Calculated properties

A nanosheet of AlN (aluminum nitride) was studied in PBE+D3, where its ionization potential equals 5.32 eV.
Within optB88-vdW, the W-Mo-Al compound WMoAl10 in P312, no. 149 (-0.75% uniaxial strain along [1-100]) is found to have a density of states within about 0.4 eV of the Fermi level of 0.180 states/eV per atom.